DFT results

substitutional Mo on the Ta site in amorphous TaN, site-averaged; RPBE on r²SCAN geometries (remark: not checked against measurements; a learned potential made the glass; other atoms move most in some hops; some hops don't start from their lowest state; the electronic state varies in some hops; some hops differ from the host atom's; sites were chosen for an easy hop of the host's atom); vacancy-mechanism activation energy referenced to Ta self-diffusion, ΔEm − Eb with Eb positive for attraction -0.20 eV
substitutional Rh on the Ta site in amorphous Ni50Ta50, site-averaged; r²SCAN (remark: this method missed its lab check; a learned potential made the glass; only 2 sites gave a value; sites were chosen for an easy hop of the host's atom); vacancy-mechanism activation energy referenced to Ta self-diffusion, ΔEm − Eb with Eb positive for attraction 0.85 eV
substitutional V on the Ta site in amorphous Ru50Ta50, site-averaged; PBEsol on r²SCAN geometries (remark: the same calculation in r2SCAN missed its lab check; a learned potential made the glass; only 1 site gave a value; sites were chosen for an easy hop of the host's atom); vacancy-mechanism activation energy referenced to Ta self-diffusion, ΔEm − Eb with Eb positive for attraction -0.45 eV
substitutional Mo on the Ta site in amorphous Ta50N32O18, site-averaged; r²SCAN (remark: not checked against measurements; a learned potential made the glass; the electronic state varies in some hops; some hops differ from the host atom's; sites were chosen for an easy hop of the host's atom); vacancy-mechanism activation energy referenced to Ta self-diffusion, ΔEm − Eb with Eb positive for attraction 0.42 eV
substitutional Al on the Ta site in amorphous Ir45Ta55, site-averaged; RPBE on r²SCAN geometries (remark: the same calculation in r2SCAN missed its lab check; a learned potential made the glass; only 2 sites gave a value; sites were chosen for an easy hop of the host's atom); vacancy-mechanism activation energy referenced to Ta self-diffusion, ΔEm − Eb with Eb positive for attraction -0.04 eV
substitutional W on the Ta site in amorphous Ir45Ta55, site-averaged; RPBE on r²SCAN geometries (remark: the same calculation in r2SCAN missed its lab check; a learned potential made the glass; only 2 sites gave a value; sites were chosen for an easy hop of the host's atom); vacancy-mechanism activation energy referenced to Ta self-diffusion, ΔEm − Eb with Eb positive for attraction 0.99 eV
substitutional Ir on the Ta site in amorphous Ir45Ta55, site-averaged; PBEsol on r²SCAN geometries (remark: the same calculation in r2SCAN missed its lab check; a learned potential made the glass; only 2 sites gave a value; sites were chosen for an easy hop of the host's atom); vacancy-mechanism activation energy referenced to Ta self-diffusion, ΔEm − Eb with Eb positive for attraction 1.07 eV
substitutional Y on the Ta site in amorphous Ta2N, site-averaged; r²SCAN (remark: not checked against measurements; a learned potential made the glass; some hops end in hardly any well; only 1 site gave a value; sites were chosen for an easy hop of the host's atom); vacancy-mechanism activation energy referenced to Ta self-diffusion, ΔEm − Eb with Eb positive for attraction -1.31 eV
Zr on Ta's site in amorphous Ru50Ta50, mean over sites; r²SCAN (remark: this method missed its lab check; a learned potential made the glass; only 2 sites gave a value; sites were chosen for an easy hop of the host's atom); vacancy-mechanism activation energy referenced to Ta self-diffusion, ΔEm − Eb with Eb positive for attraction -0.62 eV
substitutional Au on the Ta site in amorphous TaC, site-averaged; r²SCAN (remark: not checked against measurements; a learned potential made the glass; some hops end in hardly any well; some hops differ from the host atom's; other atoms move most in some hops; some hops don't start from their lowest state; only 2 sites gave a value; sites were chosen for an easy hop of the host's atom); vacancy-mechanism activation energy referenced to Ta self-diffusion, ΔEm − Eb with Eb positive for attraction -1.92 eV
substitutional Cu on the Ta site in amorphous Ta50C25N25, site-averaged; RPBE on r²SCAN geometries (remark: not checked against measurements; a learned potential made the glass; some hops differ from the host atom's; only 1 site gave a value; sites were chosen for an easy hop of the host's atom); vacancy-mechanism activation energy referenced to Ta self-diffusion, ΔEm − Eb with Eb positive for attraction -0.50 eV
substitutional Na on the Ta site in amorphous Ru50Ta50, site-averaged; r²SCAN (remark: this method missed its lab check; a learned potential made the glass; some hops differ from the host atom's; only 1 site gave a value; sites were chosen for an easy hop of the host's atom); vacancy-mechanism activation energy referenced to Ta self-diffusion, ΔEm − Eb with Eb positive for attraction -1.16 eV